With r2SCAN+rVV10 with HSE06 band edges, we obtain for AlSb(110) [F4̄3m] on top of HfSiO₄(100) [I4₁/amd] a ΔE_v (film relative to the substrate) of 4.76 eV and a ΔE_c (film relative to the substrate) of -0.979 eV.

Calculations on SnO₂(100) [P4₂/mnm] on top of CaO(100) [Fm3̄m] with r2SCAN+rVV10 with HSE06 band edges yield a ΔE_v (film relative to the substrate) of -2.55 eV and a ΔE_c (film relative to the substrate) of -5.01 eV.

With r²SCAN, we obtain for AlMg on amorphous HfO2 (remark: a learned potential made the glass; this method failed a lab check: effective work function on HfO₂) an effective work function of 3.43 eV.

Calculations on the junction between ZnTe and MgSe₀.₃₁₂₅Te₀.₆₈₇₅ (substrate: MgSe₀.₃₁₂₅Te₀.₆₈₇₅(001)) with HSE06 with spin–orbit coupling yield a ΔE_c (second layer relative to the first layer) of 0.188 eV, a ΔE_v (first layer relative to the second layer) of 0.889 eV, a theoretical bandgap of the first layer of 1.73 eV and a theoretical bandgap of the second layer of 2.81 eV.

With r²SCAN, we obtain for ZrNiAl (space group P-62m) a mean atomic volume of 15.8 Å^3/atom.

With r2SCAN+rVV10, we obtain for I41/amd Sn(100) on Pmmn Ag3Sn(100), fit 3 a work per unit area to separate the interface into two free surfaces of 1.11 J/m², a shortest nearest-neighbour distance across the interface of 2.85 Å and a contact potential difference of -0.517 eV.

With r2SCAN+rVV10 with HSE06 band edges, we obtain for Mo₂C(010) [Pbcn] deposited on Al₂O₃(011̄2) [R3̄c] (remark: this method failed a lab check: a barrier's change between two metals on one substrate) a barrier height Φ_Bn of 3.95 eV and a barrier height Φ_Bp of 4.24 eV.

With r2SCAN+rVV10, we obtain for AlN(112̄0) [P6₃mc] on a SiGe(110) [F4̄3m] substrate a work per unit area to separate the interface into two free surfaces of 1.93 J/m², a shortest nearest-neighbour distance across the interface of 1.79 Å and a potential step due to the interface dipole of -1.22 eV.

With HSE06 with spin–orbit coupling, we obtain for the junction between Si and Si₀.₅₉₃₇₅Ge₀.₄₀₆₂₅ (substrate: Si(001)) a ΔE_c (second layer relative to the first layer) of 0.137 eV, a ΔE_v (first layer relative to the second layer) of -0.429 eV, a theoretical bandgap of the first layer of 1.12 eV and a theoretical bandgap of the second layer of 0.831 eV.

Calculations on WSe₂(0001) [P6₃/mmc] on top of PdF₄(100) [Fdd2], fit 2 with r2SCAN+rVV10 with HSE06 band edges yield a ΔE_v (film relative to the substrate) of 2.24 eV and a ΔE_c (film relative to the substrate) of 0.701 eV.

Calculations on gurimite (barium orthovanadate) with r²SCAN yield a crystallographic density D_x of 5.16 g cm⁻³, an energy relative to the most stable decomposition products of -141 meV/atom and a cohesive energy of the solid of 6.08 eV atom⁻¹. Experiment gives it a density of 5.14 g/cm³.

With r2SCAN+rVV10 with HSE06 band edges, we obtain for ScAl₃N₄(010) [Cm] [wurtzite (11-20)] on top of SiGe(110) [F4̄3m] a ΔE_v (film relative to the substrate) of -2.81 eV and a ΔE_c (film relative to the substrate) of 1.22 eV.

Calculations on a LaSi₂/InGaP₂(110) Schottky contact with r²SCAN yield an interface energy of 0.110 J/m².

Calculations on In(101) [I4/mmm] on a PaAs(100) [Fm3̄m] substrate with r2SCAN+rVV10 yield a work per unit area to separate the interface into two free surfaces of 1.32 J/m², a shortest nearest-neighbour distance across the interface of 3.12 Å and a contact potential difference of 0.616 eV.

With r2SCAN+rVV10, we obtain for F-43m ScPdSb(110) on Fm-3m Ba2MgWO6(110) a work per unit area to separate the interface into two free surfaces of 1.14 J/m², a shortest nearest-neighbour distance across the interface of 1.96 Å and a potential step due to the interface dipole of 1.06 eV.

Calculations on HfSc on amorphous Al₂O₃ with r2SCAN with HSE06 band edges (remark: a learned potential made the glass; doubtful) yield a barrier height Φ_Bp of 4.91 eV.